DFT results

crystal	symmetry	theory	result
ZnSnAsSb	R3m	GGA-PBEsol	second-order elastic constant C<sub>33</sub> 91.72 GPa; second-order elastic constant C<sub>44</sub> 17.61 GPa; Poisson's ratio (Hill) 0.288; longitudinal acoustic velocity (polycrystalline average) 3.789 km/s; aggregate shear-wave velocity V<sub>S</sub> 2.067 km/s; θ<sub>D</sub> from the mean sound velocity 226.8 K
LaMo2Ge2C	P4/mmm	HSE	second-order elastic constant C<sub>33</sub> 281.5 GPa; second-order elastic constant C<sub>44</sub> 92.16 GPa; Poisson's ratio (Hill) 0.246; longitudinal acoustic velocity (polycrystalline average) 6.236 km/s; aggregate shear-wave velocity V<sub>S</sub> 3.619 km/s; θ<sub>D</sub> from the mean sound velocity 467.4 K
TiNbAu	P4/nmm	GGA-PBEsol	second-order elastic constant C<sub>33</sub> 248.3 GPa; second-order elastic constant C<sub>44</sub> 53.96 GPa; Drude ħω_p (rms average over x, y and z) 4.771 eV; intraband plasma frequency ω<sub>p</sub> (E ∥ ab) 5.205 eV; unscreened plasma frequency along c 3.755 eV; bulk resistivity × MFP, directional mean 9.039 10⁻¹⁶ Ω m²
Ti6Al2P	P-62m	GGA-PBEsol	second-order elastic constant C<sub>33</sub> 157.2 GPa; second-order elastic constant C<sub>44</sub> 90.56 GPa; Poisson's ratio (Hill) 0.287; longitudinal acoustic velocity (polycrystalline average) 7.137 km/s; aggregate shear-wave velocity V<sub>S</sub> 3.902 km/s; θ<sub>D</sub> from the mean sound velocity 515.7 K
ScIn<sub>4</sub>N<sub>5</sub>	I-4m2	GGA-PBEsol	second-order elastic constant C<sub>33</sub> 168.2 GPa; second-order elastic constant C<sub>44</sub> 72.02 GPa; Poisson's ratio (Hill) 0.340; longitudinal acoustic velocity (polycrystalline average) 5.697 km/s; aggregate shear-wave velocity V<sub>S</sub> 2.803 km/s; θ<sub>D</sub> from the mean sound velocity 377.8 K
HfWPtS6	P3m1	rVV10	second-order elastic constant C<sub>33</sub> 44.87 GPa; second-order elastic constant C<sub>44</sub> 15.76 GPa; Poisson's ratio (Hill) 0.234
TaNbCN	P-3m1	HSE	second-order elastic constant C<sub>33</sub> 726.9 GPa; second-order elastic constant C<sub>44</sub> 210.4 GPa; Poisson's ratio (Hill) 0.229; longitudinal acoustic velocity (polycrystalline average) 7.367 km/s; aggregate shear-wave velocity V<sub>S</sub> 4.370 km/s; θ<sub>D</sub> from the mean sound velocity 644.9 K
LaAg<sub>3</sub>Zn<sub>2</sub>	P6/mmm	GGA-PBEsol	second-order elastic constant C<sub>33</sub> 143.0 GPa; second-order elastic constant C<sub>44</sub> 39.63 GPa; Drude ħω_p (rms average over x, y and z) 4.652 eV; intraband plasma frequency ω<sub>p</sub> (E ∥ ab) 3.655 eV; unscreened plasma frequency along c 6.180 eV; bulk resistivity × MFP, directional mean 13.02 10⁻¹⁶ Ω m²
Zr<sub>2</sub>RuSi<sub>2</sub>	P4/mbm	GGA-PBEsol	second-order elastic constant C<sub>33</sub> 263.7 GPa; second-order elastic constant C<sub>44</sub> 123.6 GPa; Poisson's ratio (Hill) 0.280; longitudinal acoustic velocity (polycrystalline average) 6.655 km/s; aggregate shear-wave velocity V<sub>S</sub> 3.679 km/s; θ<sub>D</sub> from the mean sound velocity 481.0 K
BeCd2S3	I-4m2	r²SCAN	second-order elastic constant C<sub>33</sub> 107.9 GPa; second-order elastic constant C<sub>44</sub> 28.89 GPa; Poisson's ratio (Hill) 0.344; longitudinal acoustic velocity (polycrystalline average) 4.907 km/s; aggregate shear-wave velocity V<sub>S</sub> 2.396 km/s; θ<sub>D</sub> from the mean sound velocity 289.1 K
TaNbN<sub>2</sub>	P-62m	GGA-PBEsol	second-order elastic constant C<sub>33</sub> 836.6 GPa; second-order elastic constant C<sub>44</sub> 245.1 GPa; Poisson's ratio (Hill) 0.218; longitudinal acoustic velocity (polycrystalline average) 7.580 km/s; aggregate shear-wave velocity V<sub>S</sub> 4.554 km/s; θ<sub>D</sub> from the mean sound velocity 681.7 K
cesium nitrate	R3m	GGA-PBEsol	second-order elastic constant C<sub>33</sub> 10.41 GPa; second-order elastic constant C<sub>44</sub> 4.90 GPa; Poisson's ratio (Hill) 0.333; longitudinal acoustic velocity (polycrystalline average) 2.454 km/s; aggregate shear-wave velocity V<sub>S</sub> 1.228 km/s; θ<sub>D</sub> from the mean sound velocity 149.8 K